Computed values

crystal & system & method & length of the new Ge-Cl bond in the product [Å] & length of the new Ge-H bond in the product [Å] \\
\hline
Ge(111) with one H on each top Ge atom & etch step (*Ge)3GeBr + HCl(g) → (*Ge)2GeBrCl + *GeH (HCl breaking the Ge-Ge back bond), surface area of 1.25 nm² per cell & r²SCAN+rVV10 & 2.20 & 1.55 \\